First-principles data

When Co2HgPt8Zn [I4/mmm, No. 139] is calculated with DFT-LDA (remark: doubtful: it includes the strain energy of another functional's geometry), the heat of formation is -0.1 eV/atom.

We ran GGA-PBEsol on CdHg3ZnSe5 [Imm2] (at 2 GPa) and found that its frequency of the lowest Γ-point optical mode (negative values denote imaginary frequencies) is 13.09 cm⁻¹.